First-principles data

## La8As4Se3S [R-3m]
r²SCAN+rVV10 results
unscreened intraband plasma energy: 4.04 eV
position of the lowest plasmon resonance: 1.47 eV
energy width of the transparent range above the plasmon: 0.50 eV
solar absorptance of an opaque sample: 58 %
visible transmittance T_vis at a film thickness of 10 nm: 66 %
width of the hyperbolic region: 0.00 eV

## Mg10Zn3In3 [P-62m]
DFT (r2SCAN) results
unscreened intraband plasma energy: 4.86 eV
smallest principal Drude plasma energy ħω_p: 4.79 eV
position of the lowest plasmon resonance: 11.50 eV
localised surface plasmon Q factor (−ε_1/ε_2) for 633 nm light: 1.6
solar absorptance of an opaque sample: 16 %
visible transmittance T_vis at a film thickness of 10 nm: 17 %

## La3CO2 [Fddd]
DFT (r2SCAN) results
unscreened intraband plasma energy: 3.94 eV
smallest principal Drude plasma energy ħω_p: 3.70 eV
position of the lowest plasmon resonance: 11.84 eV
solar absorptance of an opaque sample: 61 %
visible transmittance T_vis at a film thickness of 10 nm: 66 %
width of the hyperbolic region: 0.00 eV

## SrCaMgAl [F-43m]
DFT (r2SCAN) results
unscreened intraband plasma energy: 4.26 eV
position of the lowest plasmon resonance: 10.59 eV
localised surface plasmon Q factor (−ε_1/ε_2) for 633 nm light: 0.18
solar absorptance of an opaque sample: 38 %
visible transmittance T_vis at a film thickness of 10 nm: 25 %
average interband ε₂ between 800 and 2500 nm: 24

## Pd5Cu4Au4 [I4/m]
DFT (r2SCAN) results
unscreened intraband plasma energy: 5.14 eV
smallest principal Drude plasma energy ħω_p: 4.85 eV
localised surface plasmon Q factor (−ε_1/ε_2) for 633 nm light: 0.53
solar absorptance of an opaque sample: 33 %
visible transmittance T_vis at a film thickness of 10 nm: 27 %
width of the hyperbolic region: 0.00 eV

## BaPt5Ge3 [Cmcm]
DFT (r2SCAN) results
unscreened intraband plasma energy: 3.03 eV
smallest principal Drude plasma energy ħω_p: 2.29 eV
position of the lowest plasmon resonance: 13.02 eV
solar absorptance of an opaque sample: 46 %
visible transmittance T_vis at a film thickness of 10 nm: 27 %
width of the hyperbolic region: 0.00 eV

## SrPt2GeSi [P4/nmm]
DFT (r2SCAN) results
unscreened intraband plasma energy: 4.83 eV
smallest principal Drude plasma energy ħω_p: 2.08 eV
position of the lowest plasmon resonance: 15.27 eV
localised surface plasmon Q factor (−ε_1/ε_2) for 633 nm light: 0.60
solar absorptance of an opaque sample: 36 %
visible transmittance T_vis at a film thickness of 10 nm: 39 %

## Ag3Zn2In2 [P-1]
DFT (r2SCAN) results
unscreened intraband plasma energy: 7.02 eV
smallest principal Drude plasma energy ħω_p: 6.45 eV
position of the lowest plasmon resonance: 9.86 eV
localised surface plasmon Q factor (−ε_1/ε_2) for 633 nm light: 0.98
solar absorptance of an opaque sample: 21 %
visible transmittance T_vis at a film thickness of 10 nm: 16 %

## NiGe2P3 [Imm2]
DFT (r2SCAN) results
unscreened intraband plasma energy: 3.27 eV
smallest principal Drude plasma energy ħω_p: 2.80 eV
position of the lowest plasmon resonance: 18.87 eV
solar absorptance of an opaque sample: 56 %
visible transmittance T_vis at a film thickness of 10 nm: 29 %
width of the hyperbolic region: 0.03 eV

## LaRu2Ga3 [Cmcm]
DFT (r2SCAN) results
unscreened intraband plasma energy: 3.44 eV
smallest principal Drude plasma energy ħω_p: 3.05 eV
position of the lowest plasmon resonance: 15.20 eV
localised surface plasmon Q factor (−ε_1/ε_2) for 633 nm light: 0.36
solar absorptance of an opaque sample: 41 %
visible transmittance T_vis at a film thickness of 10 nm: 34 %

## LaY2Al9 [R-3m]
DFT (r2SCAN) results
unscreened intraband plasma energy: 3.53 eV
smallest principal Drude plasma energy ħω_p: 3.21 eV
position of the lowest plasmon resonance: 14.26 eV
localised surface plasmon Q factor (−ε_1/ε_2) for 633 nm light: 0.39
solar absorptance of an opaque sample: 32 %
visible transmittance T_vis at a film thickness of 10 nm: 17 %

## LaZn9Al2 [I41/amd]
DFT (r2SCAN) results
unscreened intraband plasma energy: 3.75 eV
smallest principal Drude plasma energy ħω_p: 3.39 eV
position of the lowest plasmon resonance: 12.99 eV
localised surface plasmon Q factor (−ε_1/ε_2) for 633 nm light: 0.42
solar absorptance of an opaque sample: 28 %
visible transmittance T_vis at a film thickness of 10 nm: 11 %

## chromium gallium carbide [R-3m]
DFT (r2SCAN) results
unscreened intraband plasma energy: 2.31 eV
smallest principal Drude plasma energy ħω_p: 1.35 eV
position of the lowest plasmon resonance: 13.58 eV
solar absorptance of an opaque sample: 45 %
visible transmittance T_vis at a film thickness of 10 nm: 23 %
width of the hyperbolic region: 0.00 eV

## VMoNi6 [Pmm2]
DFT (r2SCAN) results
unscreened intraband plasma energy: 3.15 eV
smallest principal Drude plasma energy ħω_p: 2.26 eV
position of the lowest plasmon resonance: 15.06 eV
solar absorptance of an opaque sample: 34 %
visible transmittance T_vis at a film thickness of 10 nm: 7 %
width of the hyperbolic region: 0.00 eV

## ScNi3Al9 [R32]
DFT (r2SCAN) results
unscreened intraband plasma energy: 3.40 eV
smallest principal Drude plasma energy ħω_p: 3.15 eV
position of the lowest plasmon resonance: 16.18 eV
solar absorptance of an opaque sample: 47 %
visible transmittance T_vis at a film thickness of 10 nm: 18 %
width of the hyperbolic region: 0.00 eV

## Ce2SbO2 [I4/mmm]
DFT (r2SCAN) results
unscreened intraband plasma energy: 2.57 eV
solar absorptance of an opaque sample: 66 %
visible transmittance T_vis at a film thickness of 10 nm: 52 %
average interband ε₂ between 800 and 2500 nm: 8.1